HSE12 gives the Ag-Au-In compound AgAuIn2 (P4/mmm) (at 10 gigapascals) a DOS near E_F (about ±0.2 eV) of 0.222 states/eV per atom.
r2SCAN gives the yttrium copper silicide YCuSi (P-62m) (remark: doubtful) a phonon-limited in-plane resistivity ρ_ab at 300 K of 93.74 μΩ cm, a ρ_ph(300 K) along c of 31.13 μΩ cm, a total EPC strength λ of 0.149 and a mean free path l_e of conduction electrons at 300 K of 11.90 nm.
HSE06 gives the Mn-Pd-Pb compound MnPd2Pb (Fm-3m) (+2.4% (001) biaxial strain) a lowest Γ-point phonon frequency excluding acoustic modes (imaginary reported as negative) of 78.75 cm-1.
rVV10 predicts that ordered Ti3Te0.5Se1.5 (Amm2) (remark: without LO-TO splitting) has a maximum zone-center phonon frequency (no LO-TO splitting) of 315 cm-1.